First-principles data

- strontium vanadium oxide (Sr3VO5) (space group P42_12, tetragonal): r2SCAN volume 15 Å³ per atom